Simulation summary

HfO2 (space group Pbcn), no spin
functional: r2SCAN meta-GGA
ΔH_f: -3.77 eV per atom
lab value: HfO2 (monoclinic, P21/c): formation enthalpy = -1117.6 kJ/mol (298 K, combustion calorimetry)

cubic PtSbTe (space group #198), no spin
functional: r2SCAN+rVV10
ΔH_f: -0.43 eV per atom

monoclinic C5H5N3S3(20-1) surface (space group #15)
functional: r2SCAN+rVV10
surface formation energy: 0.13 J/m2

ThMn3Au2 (space group P6/mmm)
functional: r2SCAN meta-GGA
ΔH_f: -0.37 eV per atom

hexagonal Hf3CdB4 (space group #187)
functional: r2SCAN meta-GGA
bulk elastic modulus: 171 GPa

monoclinic Co2Hf2NbN5 (space group #10)
functional: r2SCAN meta-GGA
ρ: 9.80 g/cm3
E_hull (compound itself excluded from the hull): 85 meV/atom
cohesive energy: 6.33 eV per atom
DOS at the Fermi level: 0.21 per eV per atom

orthorhombic Cu2TiO4 (space group #74)
functional: r2SCAN+U
maximum local moment m_max: 0.81 Bohr magnetons
J_s: 0.32 T
Fermi-level spin polarization magnitude: 100 %
ferromagnetic stabilization energy relative to the lowest competing magnetic order: 15 meV per magnetic atom

MnSc2HfSe6 (space group P63/mcm)
functional: r2SCAN+rVV10
remark: the magnetic order is undecided
maximum local moment m_max: 4.16 Bohr magnetons
J_s: 0.23 T
Fermi-level spin polarization magnitude: 34 %
ferromagnetic stabilization energy relative to the lowest competing magnetic order: 1 meV per magnetic atom

tetragonal LaFeGeH (space group #129)
functional: DFT (PBEsol)
total magnetic moment per atom: 0.00 μ_B/atom

orthorhombic manganese dioxide (space group #60)
functional: r2SCAN+U
shear modulus G: 145 GPa
elastic modulus (E): 359 GPa

monoclinic PdSi3 (space group #11)
functional: r2SCAN meta-GGA
cell volume per atom: 18.1 Å³ per atom

rhombohedral YTaVFe3 (space group #160)
functional: DFT (PBEsol)
ΔH_f: -0.05 eV per atom

Mo5P3 (space group P21/m), compare: mixture
functional: BEEF-vdW against the same mixture relaxed again
BEEF-vdW energy relative to the mixture of competing phases: 21 meV/atom

tetragonal Mn6AlGe (space group #123)
functional: r2SCAN meta-GGA
ρ: 6.79 g/cm3
E_hull (compound itself excluded from the hull): -9 meV/atom
cohesive energy: 3.53 eV per atom
DOS at the Fermi level: 0.46 per eV per atom

MnFe2O4 (space group Pc)
functional: r2SCAN+U
ρ: 3.84 g/cm3
E_hull (compound itself excluded from the hull): 133 meV/atom
lab value: MnFe2O4 (spinel, Fd-3m): density = 5 g/cm³ (X-ray density)

orthorhombic Ba2Sb2O7 (space group #74)
functional: HSE06 hybrid DFT
calculated bandgap energy: 2.86 eV

Ni3Si (space group Pm-3m), no spin
functional: r2SCAN meta-GGA
ρ: 8.15 g/cm3
cohesive energy: 5.09 eV per atom
DOS at the Fermi level: 0.508 per eV per atom
lab value: Ni3Si (cubic, Pm-3m): density = 7.9 g/cm³

Ni2MoO5 (space group I41/amd)
functional: r2SCAN+U
total magnetic moment per atom: 0.00 μ_B/atom

triclinic Na2AgCr2O8 (space group #2)
functional: r2SCAN+U
bulk elastic modulus: 37 GPa

trigonal Ca3Sb (space group #164)
functional: r2SCAN meta-GGA
total magnetic moment per atom: 0.00 μ_B/atom

trigonal C3Sb4 (space group #150)
functional: r2SCAN+rVV10
ρ: 5.42 g/cm3
E_hull (compound itself excluded from the hull): 30 meV/atom
cohesive energy: 4.87 eV per atom
DOS at the Fermi level: 0.07 per eV per atom

orthorhombic MgCo2O3 (space group #63)
functional: r2SCAN+U
ρ: 5.51 g/cm3
E_hull (compound itself excluded from the hull): -1 meV/atom

Mg3Rh2Sb4 (space group R3)
functional: r2SCAN+rVV10
ρ: 6.30 g/cm3
E_hull (compound itself excluded from the hull): 105 meV/atom
cohesive energy: 3.58 eV per atom
DOS at the Fermi level: 0.57 per eV per atom

trigonal CoSi9 (space group #164)
functional: r2SCAN meta-GGA
ρ: 2.95 g/cm3
cohesive energy: 4.74 eV per atom
DOS at the Fermi level: 0.167 per eV per atom